Computed values

MACE-MPA-0 (machine-learned potential) predicts that CsRbLi4I6 (space group C2/m) (remark: doubtful: the cell and its end members may not have kept one structure) has an energy of mixing from CsLi2I3 and RbLi2I3 in the Immm structure of 1.101 meV/atom.